Computed values

When ScAl$_3$(111) [Pm-3m] on top of Cu$_2$CdSnS$_4$(103) [I-42m], coincidence cell 3 is calculated with r2SCAN+rVV10 with HSE06 band edges (remark: this method failed a lab check: a barrier's change between two metals on one substrate), the electron barrier is 0.507 eV and the hole barrier is 0.563 eV.

We ran r2SCAN+rVV10 with HSE06 band edges on AuSn$_4$(010) [Ccce] on top of CdS(10-10) [P6$_3$mc] (remark: this method failed a lab check: a barrier's change between two metals on one substrate) and found that its electron barrier is 0.183 eV and its hole barrier is 2.01 eV.